[DFT (r2SCAN)] In6P3AsSb2 (P3m1): lowest optical phonon at the zone centre (negative if imaginary) = 25.86 cm⁻¹, mean lattice thermal conductivity at 300 K = 10.83 W/(m K), lattice thermal conductivity across the c axis at 300 K = 12.52 W/(m K), mean lattice thermal conductivity at 300 K with a single isotope of each element = 10.87 W/(m K)
[DFT (r2SCAN)] V2ScYO8 (I-4), -0.75% biaxial strain parallel to (001): lowest optical phonon at the zone centre (negative if imaginary) = 158.3 cm⁻¹, mean electronic relative permittivity = 5.058, long-wavelength refractive index (mean over directions) = 2.249, birefringence (extraordinary less ordinary index) = -0.126
[rVV10] GeSi3C3Sn (Pmm2): lowest optical phonon at the zone centre (negative if imaginary) = 61.69 cm⁻¹
[rVV10] PtSn2Zr2S10 (P-3m1), at a pressure of 1.5 GPa: lowest optical phonon at the zone centre (negative if imaginary) = 19.23 cm⁻¹